First-principles data

Measurements on bulk UIr3 (AuCu3 type, Pm-3m) find a band gap of 0 eV (a metal, no gap). With MVS, we obtain for the (111) surface plane of L12 UIr3 (6.9 Å film) a computed band gap of 0.00 eV.

Calculations on the (110) surface plane of Co3Pt2Al (No. 123) (7.6 Å film) with HSE06 yield a computed band gap of 0.00 eV.